MoCo2 in P63/mmc; MACE-MPA-0 (machine-learned potential); VRH shear modulus G 94.86 GPa; Young's modulus (Voigt–Reuss–Hill average) 247.4 GPa; C11 338.7 GPa; C12 138.9 GPa; C13 143.9 GPa; C33 366.8 GPa